{"compound": "non-crystalline Hf/Si-doped Al2O3 (12 cation % Hf and 12 cation % Si)", "method": "r2SCAN+rVV10", "remark": "a learned potential made the glass; this method failed its lab check; its conductivities tend to be low", "Allen-Feldman thermal conductivity at 600 K [W/mK]": 1.51}